Calculated properties

According to ωB97M-V//ωB97X-D3(BJ), gaseous SiCl2(NH3) (name: amminedichlorosilicon) (remark: not checked against measurements) has a vertical ionisation energy (VIE) of 8.61 eV, an adiabatic ionization energy of 7.87 eV, an adiabatic electron affinity (AEA) with the anion as a loose complex of fragments of 0.48 eV and a VDE (anion optimizes to a loose complex of fragments) of 1.56 eV.
According to B2GP-PLYP-D3(BJ)//ωB97X-D3(BJ), gaseous IrO2F2 (name: difluorodioxoiridium) (remark: not checked against measurements; spin-contaminated) has a vertical ionisation energy (VIE) of 10.09 eV, an adiabatic ionization energy of 10.12 eV, a vertical electron affinity of 2.82 eV and an EA (adiabatic) of 4.89 eV.
At the PBE0-D3(BJ)//ωB97X-D3(BJ) level, gaseous [Al(NMe2)3]2 (name: tris(dimethylamido)aluminium dimer) shows a vertical ionisation energy (VIE) of 6.83 eV.
At the ωB97M-V//ωB97X-D3(BJ) level, gaseous SbOCl (name: chlorooxoantimony) (remark: not checked against measurements) shows a vertical ionisation energy (VIE) of 10.26 eV, an adiabatic ionization energy of 9.89 eV, a vertical electron affinity of 1.74 eV, an EA (adiabatic) of 1.97 eV and a negative-ion vertical detachment energy of 2.13 eV.
At the CCSD(T)//ωB97X-D3(BJ) level, gaseous NbBr3 (name: niobium tribromide) (remark: not checked against measurements) shows a vertical ionisation energy (VIE) of 7.85 eV, an adiabatic ionization energy of 7.72 eV, a vertical electron affinity of 2.02 eV, an EA (adiabatic) of 2.32 eV and a negative-ion vertical detachment energy of 2.53 eV.
According to B2GP-PLYP-D3(BJ)//ωB97X-D3(BJ), gaseous SnH3(NiPr2) (name: (diisopropylamido)trihydridotin) (remark: not checked against measurements) has a vertical ionisation energy (VIE) of 7.56 eV and an adiabatic ionization energy of 7.10 eV.
At the PBE0-D3(BJ)//ωB97X-D3(BJ) level, gaseous Ga(OEt)2 (name: diethoxogallium) (remark: not checked against measurements) shows a vertical ionisation energy (VIE) of 8.05 eV, an adiabatic ionization energy of 6.98 eV, a vertical electron affinity of 1.48 eV, an EA (adiabatic) of 2.15 eV and a negative-ion vertical detachment energy of 2.61 eV.
At the ωB97M-V//ωB97X-D3(BJ) level, gaseous BMe2(O2CH) (name: (formato)dimethylborane) (remark: not checked against measurements) shows a vertical ionisation energy (VIE) of 11.04 eV and an adiabatic ionization energy of 9.83 eV.
At the r²SCAN-D4//ωB97X-D3(BJ) level, gaseous Ru(CO)2(PMe3) (name: dicarbonyl(trimethylphosphine)ruthenium) (remark: not checked against measurements) shows a vertical ionisation energy (VIE) of 6.47 eV, an adiabatic ionization energy of 6.35 eV, a vertical electron affinity of 0.85 eV, an EA (adiabatic) of 1.27 eV and a negative-ion vertical detachment energy of 1.40 eV.
According to CCSD(T)//ωB97X-D3(BJ), gaseous MoHF (name: fluorohydridomolybdenum) (remark: not checked against measurements) has a vertical ionisation energy (VIE) of 8.66 eV, an adiabatic ionization energy of 8.59 eV, an EA (adiabatic) of 1.34 eV and a negative-ion vertical detachment energy of 2.23 eV.
At the PBE0-D3(BJ)//ωB97X-D3(BJ) level, gaseous AgCl(CO) (name: carbonylchlorosilver) (remark: not checked against measurements) shows a vertical ionisation energy (VIE) of 9.92 eV, an adiabatic ionization energy of 9.84 eV, a vertical electron affinity of 0.63 eV, an EA (adiabatic) of 1.01 eV and a negative-ion vertical detachment energy of 1.64 eV.
At the B2GP-PLYP-D3(BJ)//ωB97X-D3(BJ) level, gaseous AlCl(NMe3) (name: chloro(trimethylamine)aluminium) (remark: not checked against measurements) shows a vertical ionisation energy (VIE) of 7.26 eV and an adiabatic ionization energy of 6.76 eV.